{"formula": "rhombohedral CuLuPbS3", "sg": "R3m, No. 160", "xc": "r2SCAN+rVV10", "volume [Å³ per atom]": 22}
{"formula": "cubic Ce3NTl", "sg": "Pm-3m, No. 221", "xc": "r2SCAN", "remark": "the magnetic order is undecided", "largest atomic moment [μB]": 0.85, "magnetisation [T]": 0.00, "size of the spin polarisation at Fermi level [%]": 0.0, "lead of parallel spins over the best other order [meV per magnetic atom]": -1}
{"formula": "tetragonal Sn", "sg": "I-42d, No. 122", "case": "NM calculation", "xc": "r2SCAN", "density [g/cm³]": 6.21, "cohesive energy [eV/atom]": 3.11, "experiment": "Sn (white tin, I41/amd): cohesive energy 3.13 eV per atom (heat of sublimation); Sn (white, tetragonal, I41/amd): density 7.31 g/cm³ (298 K)"}
{"formula": "alpha-NaVO3", "sg": "C2/c", "xc": "r2SCAN+U", "magnetic moment [μB per atom]": 0.0}
{"formula": "hexagonal MoS6SnTa2", "sg": "P6322, No. 182", "xc": "r2SCAN+rVV10", "calculated band gap [eV]": 0.7}
{"formula": "AgTiO3", "sg": "Im-3", "xc": "r2SCAN", "volume [Å³ per atom]": 11}
{"formula": "monoclinic BrGdS", "sg": "P21/c, No. 14", "xc": "r2SCAN", "density [g/cm³]": 5.56, "energy above competing phases [meV/atom]": -15, "cohesive energy [eV/atom]": 5.04, "experiment": "density 5.62 g/cm³ (monoclinic, X-ray density)"}
{"formula": "tetragonal LaSi4Sr", "sg": "I-4m2, No. 119", "xc": "r2SCAN", "calculated band gap [eV]": 0.0}